Simulation summary

Task: estimate the r2SCAN+rVV10 result for the K2NiF4-type CaNdAlO4 (101) surface [I4mm].
Answer: surface energy 1.80 J/m²

Q: What does Boltzmann equation in r2SCAN, with Sn's mass set to 72.6 give for CdSnAsP [I212121] (temperature: 300, mass of: Sn, mass: 72.6)?
A: The share of the lattice thermal conductivity that is tunnelling between modes at 300 K by the Boltzmann equation in r2SCAN, with one element's mass changed is 0.71 %, the share of the heat-carrying phonons' scattering that is by four-phonon collisions at 300 K by the Boltzmann equation in r2SCAN, with one element's mass changed is 13.0 %, the free path beyond which half of the heat is carried at 300 K by the Boltzmann equation in r2SCAN, with one element's mass changed is 259.8 nm, the lattice thermal conductivity along a at 300 K by the Boltzmann equation in r2SCAN, with one element's mass changed is 8.24 W/(m K), the lattice thermal conductivity along b at 300 K by the Boltzmann equation in r2SCAN, with one element's mass changed is 8.43 W/(m K) and the lattice thermal conductivity along c at 300 K by the Boltzmann equation in r2SCAN, with one element's mass changed is 8.05 W/(m K).

Q: What does perturbation theory (r2SCAN) give for AcAs [Fm-3m]?
A: The electronic permittivity, as AMSET was given it is 13.4.

Task: estimate the DD-r2SCANH with spin-orbit coupling result for α-BiAsO4.
Answer: excess of the least direct gap over the band gap by DD-r2SCANH 0.10 eV

Q: What does r2SCAN+U give for Cu2CdO4 [I41/amd]?
A: The volume is 12.2 Å³ per atom.

Task: estimate the PBEsol result for the NaZn4Sb3 (10-12) surface [P63/mmc].
Answer: surface energy 0.37 J/m²

Q: What does r2SCAN give for the YCoSn (101) surface [Pnma]?
A: The work function is 3.35 eV.

Task: estimate the r2SCAN+rVV10 result for In2AlSb3 [I-4m2].
Answer: bulk modulus 50 GPa

Q: What does r2SCAN, from the Fermi surface give for Pd2InAs [P21/c]?
A: The mean plasma frequency is 3.68 eV.

Q: What does r2SCAN give for the (130) surface of CaCuIn2 [Cmcm]?
A: The work function is 3.60 eV.

Q: What does HSE06 give for MgZnSi2As4 [I-4]?
A: The theoretical least direct gap is 1.81 eV.

Q: What does HSE06, with r2SCAN's spin-orbit correction give for Ga2SeS [P-3m1]?
A: The theoretical band gap in the photodiode is 2.12 eV.

Task: estimate the r2SCAN result for Hf2AlC MAX phase [P63/mmc].
Answer: net moment 0.00 μB per atom

Q: What does AMSET without the carriers' screening of phonons (r2SCAN's bands fitted to HSE06's, without spin-orbit coupling) give for CaBi2Se4 [R-3m] (temperature: 900, bands: hse06, carriers: electrons, doping: 19)?
A: The Seebeck coefficient with 10¹⁹ electrons per cm³ at 900 K by AMSET is -277 μV/K, the peak power factor with electrons at 900 K by AMSET is 3.9 μW/(cm K²), the peak power factor with electrons at 900 K by AMSET along the best axis is 5.7 μW/(cm K²), the ratio of the best axis's peak power factor with electrons at 900 K by AMSET to the worst axis's at that doping is 17.7 and the peak figure of merit with electrons at 900 K for an assumed lattice is 0.30.

Task: estimate the r2SCAN+rVV10 result for the Y4N3 (0001) surface [R-3m].
Answer: work function 4.40 eV

Task: estimate the r2SCAN result for La2In3Ge3 [Pmmm].
Answer: volume 24.4 Å³ per atom

Q: What does r2SCAN give for Co3Pt8 [C2/m]?
A: The volume is 14.4 Å³ per atom.

Task: estimate the r2SCAN result for Zr3ZnS [Cmcm].
Answer: theoretical band gap 0.00 eV

Q: What does r2SCAN give for TaNb2C3 [C2/m]?
A: The density is 9.95 g/cm³, the energy above competing phases is 13 meV/atom, the cohesive energy is 7.94 eV/atom and the states at Fermi level is 0.31 per eV per atom.

Q: What does r2SCAN+rVV10 give for BaSrBiInO6 [F-43m]?
A: The energy of formation is -2.18 eV per atom.

Q: What does PBEsol, harmonic give for Ca5ZnO6 [C2/m] (element: Zn)?
A: The root-mean-square displacement of Zn along one axis at 298 K by PBEsol is 0.151 Å.

Experiment gives GaSe (phase not stated) an electronic permittivity of 6.55.
Q: What does r2SCAN give for 4H-GaSe?
A: The electronic permittivity is 6.76.

Q: What does r2SCAN+rVV10 give for BaCu2As2 [I4/mmm]?
A: The bulk modulus is 67 GPa.

Q: What does strained cells' levels (r2SCAN, without spin-orbit coupling) give for hexagonal antiperovskite Ba3BiN (temperature: 600, bands: hse06, carriers: holes, doping: 19)?
A: The holes' deformation potential is 1.5 eV.

Task: estimate the r2SCAN result for Ta7Mo5 [P4/mmm].
Answer: phonon-limited resistivity at 300 K along the best direction in r2SCAN 9.50 μΩ cm, ratio of the highest to the lowest resistivity by direction in r2SCAN 1.69, phonon-limited resistivity at 77 K by Ziman's formula in r2SCAN 1.63 μΩ cm, rise of the phonon-limited resistivity with temperature at 300 K in r2SCAN 0.364 % per K, Drude lifetime of the electrons at 300 K in r2SCAN 9.5 fs and plasma energy in r2SCAN 6.84 eV

Task: estimate the r2SCAN+rVV10 result for ZnInAlS4 [I-4].
Answer: strength of the strongest infrared line 675 km/mol per formula unit, strength per volume of all the infrared lines 15.81 km/mol per Å³, share of the strongest infrared line in the strength of all 27 % and highest vibration at Γ, without the longitudinal shift 453 cm⁻¹

Task: estimate the r2SCAN result for stannite-type Cu2CdSnSe4.
Answer: bulk modulus 60 GPa

Task: estimate the derived from AMSET without the carriers' screening of phonons (r2SCAN's bands fitted to HSE06's, with spin-orbit coupling), and from the phonons' Boltzmann equation (r2SCAN) result for CdZnGe2P4 [I-4].
Answer: peak figure of merit with holes at 600 K for the lattice scaled from 300 K 0.277

Task: estimate the derived from AMSET without the carriers' screening of phonons (r2SCAN's bands fitted to HSE06's, with spin-orbit coupling), and from the phonons' Boltzmann equation (r2SCAN) result for Y3InS6 [R3].
Answer: peak figure of merit with electrons at 600 K for the lattice scaled from 300 K 0.202

Q: What does r2SCAN give for PtZnGe [Pnma]?
A: The bulk modulus is 95 GPa.

Task: estimate the r2SCAN, from the Fermi surface result for Ca2AuZn3 [Cm].
Answer: mean plasma frequency 4.35 eV

Task: estimate the r2SCAN result for Pb2PtO6 [Pnnm] (temperature: 300) (remark: without scattering by electrons).
Answer: lattice thermal conductivity in its best direction at 300 K by the Boltzmann equation in r2SCAN 8.01 W/(m K), mean lattice thermal conductivity with one isotope of each element at 300 K by the Boltzmann equation in r2SCAN 7.30 W/(m K), lattice thermal conductivity along a at 300 K by the Boltzmann equation in r2SCAN 8.01 W/(m K), lattice thermal conductivity along b at 300 K by the Boltzmann equation in r2SCAN 7.77 W/(m K) and lattice thermal conductivity along c at 300 K by the Boltzmann equation in r2SCAN 6.09 W/(m K)